{"compound": "gas-phase reaction MoCl5(OH) → MoCl5 + OH", "method": "PBE0-D3(BJ)", "remark": "not checked against measurements", "bond dissociation enthalpy at 298 K [kJ/mol]": 185.0, "reaction entropy at 298 K and 1 bar [J/(mol K)]": 151}
{"compound": "gas-phase reaction Y(iPr)Cl2 → YCl2 + iPr", "method": "r²SCAN-D4//PBE0-D3(BJ)", "remark": "not checked against measurements", "bond dissociation enthalpy at 298 K [kJ/mol]": 238.8}
{"compound": "gas-phase reaction LaCl3(thf) → LaCl3 + THF", "system": "thf: tetrahydrofuran", "method": "CCSD(T)//PBE0-D3(BJ)", "remark": "not checked against measurements", "bond dissociation enthalpy at 298 K [kJ/mol]": 132.5}
{"compound": "gas-phase reaction Mg(acac)2(thf) → Mg(acac)2 + THF", "system": "acac: acetylacetonato, thf: tetrahydrofuran", "method": "ωB97M(2)//PBE0-D3(BJ)", "remark": "not checked against measurements", "bond dissociation enthalpy at 298 K [kJ/mol]": 57.0}
{"compound": "gas-phase reaction IrCp(CO)(PMe3) → IrCp(CO) + PMe3", "method": "CCSD(T)//PBE0-D3(BJ)", "remark": "not checked against measurements; a ground state's spin is unsure", "bond dissociation enthalpy at 298 K [kJ/mol]": 311.6}
{"compound": "gas-phase reaction SnH2(NH3) → SnH2 + NH3", "method": "ωB97M-V//PBE0-D3(BJ)", "remark": "not checked against measurements", "bond dissociation enthalpy at 298 K [kJ/mol]": 81.6, "Gibbs energy of reaction at 298 K and 1 bar [kJ/mol]": 45, "Gibbs energy of reaction at 500 K and 1 bar [kJ/mol]": 19, "Gibbs energy of reaction at 700 K and 1 bar [kJ/mol]": -5}
{"compound": "gas-phase reaction BPh3 → BPh2 + Ph", "method": "ωB97M(2)//PBE0-D3(BJ)", "remark": "not checked against measurements", "bond dissociation enthalpy at 298 K [kJ/mol]": 500.0}
{"compound": "gas-phase reaction SnMe2(NH2)2 → SnMe(NH2)2 + Me", "method": "ωB97M-V//PBE0-D3(BJ)", "bond dissociation enthalpy at 298 K [kJ/mol]": 280.0, "Gibbs energy of reaction at 298 K and 1 bar [kJ/mol]": 231, "Gibbs energy of reaction at 500 K and 1 bar [kJ/mol]": 196, "Gibbs energy of reaction at 700 K and 1 bar [kJ/mol]": 162}
{"compound": "the gas-phase reaction In(iPrCp) → In + iPrCp", "method": "ωB97M-V//PBE0-D3(BJ)", "remark": "not checked against measurements; spin-orbit coupling is treated only roughly", "bond dissociation enthalpy at 298 K [kJ/mol]": 297.4, "Gibbs energy of reaction at 298 K and 1 bar [kJ/mol]": 257, "Gibbs energy of reaction at 500 K and 1 bar [kJ/mol]": 229, "Gibbs energy of reaction at 700 K and 1 bar [kJ/mol]": 200}
{"compound": "gas-phase reaction Re(SiH3)(CO)5 → Re(CO)5 + SiH3", "method": "ωB97M(2)//PBE0-D3(BJ)", "remark": "not checked against measurements", "bond dissociation enthalpy at 298 K [kJ/mol]": 302.1}
{"compound": "gas-phase reaction SF → S + F", "method": "PBE0-D3(BJ)", "remark": "not checked against measurements", "bond dissociation enthalpy at 298 K [kJ/mol]": 350.9, "reaction entropy at 298 K and 1 bar [J/(mol K)]": 101}
{"compound": "gas-phase reaction AsH3 → AsH2 + H", "method": "ωB97M-V//PBE0-D3(BJ)", "bond dissociation enthalpy at 298 K [kJ/mol]": 306.4, "Gibbs energy of reaction at 298 K and 1 bar [kJ/mol]": 271, "Gibbs energy of reaction at 500 K and 1 bar [kJ/mol]": 247, "Gibbs energy of reaction at 700 K and 1 bar [kJ/mol]": 222}
{"compound": "gas-phase reaction Zr(GeH3)Cl3 → ZrCl3 + GeH3", "method": "ωB97M(2)//PBE0-D3(BJ)", "remark": "not checked against measurements", "bond dissociation enthalpy at 298 K [kJ/mol]": 225.8}
{"compound": "the gas-phase reaction ZrCp2(NEt2)2 → ZrCp2(NEt2) + NEt2", "method": "ωB97M(2)//PBE0-D3(BJ)", "remark": "not checked against measurements", "bond dissociation enthalpy at 298 K [kJ/mol]": 285.2}
{"compound": "gas-phase reaction FeCl3 → FeCl2 + Cl", "method": "ωB97M-V//PBE0-D3(BJ)", "remark": "unsure, as CCSD(T) disagrees", "bond dissociation enthalpy at 298 K [kJ/mol]": 210.0, "Gibbs energy of reaction at 298 K and 1 bar [kJ/mol]": 176, "Gibbs energy of reaction at 500 K and 1 bar [kJ/mol]": 153, "Gibbs energy of reaction at 700 K and 1 bar [kJ/mol]": 129}
{"compound": "gas-phase reaction Sn(iBu)4 → Sn(iBu)3 + iBu", "method": "PBE0-D3(BJ)", "bond dissociation enthalpy at 298 K [kJ/mol]": 270.2, "reaction entropy at 298 K and 1 bar [J/(mol K)]": 213}
{"compound": "gas-phase reaction Ti(NMe2)3(OSiH3) → Ti(NMe2)2(OSiH3) + NMe2", "method": "ωB97M-V//PBE0-D3(BJ)", "remark": "not checked against measurements; unsure, as CCSD(T) disagrees", "bond dissociation enthalpy at 298 K [kJ/mol]": 310.7, "Gibbs energy of reaction at 298 K and 1 bar [kJ/mol]": 251, "Gibbs energy of reaction at 500 K and 1 bar [kJ/mol]": 209, "Gibbs energy of reaction at 700 K and 1 bar [kJ/mol]": 168}
{"compound": "gas-phase reaction InH2(SMe) → InH2 + SMe", "method": "CCSD(T)//PBE0-D3(BJ)", "remark": "not checked against measurements", "bond dissociation enthalpy at 298 K [kJ/mol]": 303.7}
{"compound": "the gas-phase reaction Hf(NMe2)3(OMe) → Hf(NMe2)2(OMe) + NMe2", "method": "PBE0-D3(BJ)", "remark": "not checked against measurements", "bond dissociation enthalpy at 298 K [kJ/mol]": 369.7, "reaction entropy at 298 K and 1 bar [J/(mol K)]": 198}
{"compound": "gas-phase reaction ZrCl3(Me-amd) → ZrCl3 + Me-amd", "system": "Me-amd: N,N'-dimethylacetamidinato", "method": "CCSD(T)//PBE0-D3(BJ)", "remark": "not checked against measurements; the program warned about an electronic state", "bond dissociation enthalpy at 298 K [kJ/mol]": 482.9}
{"compound": "gas-phase reaction Cu(thd) → Cu + thd", "system": "thd: 2,2,6,6-tetramethyl-3,5-heptanedionato", "method": "ωB97M-V//PBE0-D3(BJ)", "remark": "not checked against measurements", "bond dissociation enthalpy at 298 K [kJ/mol]": 339.3, "Gibbs energy of reaction at 298 K and 1 bar [kJ/mol]": 290, "Gibbs energy of reaction at 500 K and 1 bar [kJ/mol]": 256, "Gibbs energy of reaction at 700 K and 1 bar [kJ/mol]": 223}
{"compound": "gas-phase reaction Ti(OMe)4(OMe2) → Ti(OMe)4 + Me2O", "method": "CCSD(T)//PBE0-D3(BJ)", "remark": "not checked against measurements", "bond dissociation enthalpy at 298 K [kJ/mol]": 46.1}
{"compound": "gas-phase reaction YCl3(NH3) → YCl3 + NH3", "method": "ωB97M(2)//PBE0-D3(BJ)", "remark": "not checked against measurements", "bond dissociation enthalpy at 298 K [kJ/mol]": 144.5}
{"compound": "gas-phase reaction GeCl3(Me-amd) → GeCl2(Me-amd) + Cl", "system": "Me-amd: N,N'-dimethylacetamidinato", "method": "ωB97M-V//PBE0-D3(BJ)", "bond dissociation enthalpy at 298 K [kJ/mol]": 366.2, "Gibbs energy of reaction at 298 K and 1 bar [kJ/mol]": 320, "Gibbs energy of reaction at 500 K and 1 bar [kJ/mol]": 289, "Gibbs energy of reaction at 700 K and 1 bar [kJ/mol]": 259}
{"compound": "gas-phase reaction AlMe2(NSi2H6) → AlMe2 + NSi2H6", "system": "NSi2H6: disilylamido", "method": "ωB97M(2)//PBE0-D3(BJ)", "remark": "not checked against measurements", "bond dissociation enthalpy at 298 K [kJ/mol]": 491.9}
{"compound": "the gas-phase reaction AlH2(OMe) → AlH2 + OMe", "method": "PBE0-D3(BJ)", "remark": "not checked against measurements", "bond dissociation enthalpy at 298 K [kJ/mol]": 452.3, "reaction entropy at 298 K and 1 bar [J/(mol K)]": 152}
{"compound": "gas-phase reaction Rh(EtCp)(cod) → Rh(cod) + EtCp", "system": "cod: 1,5-cyclooctadiene", "method": "r²SCAN-D4//PBE0-D3(BJ)", "remark": "not checked against measurements", "bond dissociation enthalpy at 298 K [kJ/mol]": 376.9}
{"compound": "gas-phase reaction BMe2(tBu) → BMe2 + tBu", "method": "ωB97M-V//PBE0-D3(BJ)", "remark": "not checked against measurements", "bond dissociation enthalpy at 298 K [kJ/mol]": 394.8, "Gibbs energy of reaction at 298 K and 1 bar [kJ/mol]": 336, "Gibbs energy of reaction at 500 K and 1 bar [kJ/mol]": 295, "Gibbs energy of reaction at 700 K and 1 bar [kJ/mol]": 255}
{"compound": "gas-phase reaction Si(SiH3)(OMe)3 → Si(SiH3)(OMe)2 + OMe", "method": "ωB97M(2)//PBE0-D3(BJ)", "remark": "not checked against measurements", "bond dissociation enthalpy at 298 K [kJ/mol]": 494.2}
{"compound": "gas-phase reaction TaCl4 → TaCl3 + Cl", "method": "PBE0-D3(BJ)", "remark": "a ground state's spin is unsure", "bond dissociation enthalpy at 298 K [kJ/mol]": 430.7, "reaction entropy at 298 K and 1 bar [J/(mol K)]": 125}
{"compound": "gas-phase reaction CoI3 → CoI2 + I", "method": "PBE0-D3(BJ)", "remark": "a ground state's spin is unsure; spin-orbit coupling is treated only roughly", "bond dissociation enthalpy at 298 K [kJ/mol]": 90.9, "reaction entropy at 298 K and 1 bar [J/(mol K)]": 103}
{"compound": "gas-phase reaction YCp3(NH3) → YCp3 + NH3", "method": "ωB97M-V//PBE0-D3(BJ)", "remark": "not checked against measurements", "bond dissociation enthalpy at 298 K [kJ/mol]": 77.9, "Gibbs energy of reaction at 298 K and 1 bar [kJ/mol]": 37, "Gibbs energy of reaction at 500 K and 1 bar [kJ/mol]": 10, "Gibbs energy of reaction at 700 K and 1 bar [kJ/mol]": -16}